Computed values

Crystal & Space group & System & Method & Remark & Density of electronic states g(E) within roughly 0.4 eV on either side of the Fermi level [states/eV per atom] \\
\hline
orthorhombic CaAu & Cmcm & neutral Ca vacancy (V_Ca), 24-atom simulation cell & HSE & - & 0.395 \\
Mg5In & C2/m & - & r²SCAN & doubtful & 0.362 \\
CsCl-type IrAl & - & Pt dopant on an Al site (Pt_Al), 1/16 substitution & optB88-vdW & - & 0.270 \\
orthorhombic Rh2PtCuAl8 & C222 & - & BEEF-vdW & - & 0.404 \\
Au5Sn & R32 & - & r2SCAN+D3(BJ)-ATM & - & 0.270 \\
ZrNbCGe & P-3m1 & neutral Nb-on-Ge antisite, 32-atom cell & HSE03 & - & 0.380 \\
Mg2ZrPt3 & P4/mmm & neutral Zr-on-Pt antisite (next to 8 Mg and 4 Pt), 24-atom cell & GGA-PBEsol & - & 0.606 \\
L12-ordered Au3Cu & - & Bi dopant on an Au site (Bi_Au), 1/24 substitution & SG4 & doubtful & 0.317 \\
cubic NbVMo2 & Fm-3m & neutral Mo antisite on the Nb site (Mo_Nb), 32-atom simulation cell & HSE & - & 0.572 \\
tetragonal Sc6Al2CN & I4/mmm & Zn dopant on an Al site (Zn_Al), 1/6 substitution & r²SCAN & - & 0.321 \\
Ge3Si4C3 & Cm & neutral Ge vacancy (next to 4 Si), 30-atom cell & DFT-LDA & - & 0.170 \\
tetragonal NiCu8 & I4/mmm & - & WC & - & 0.364 \\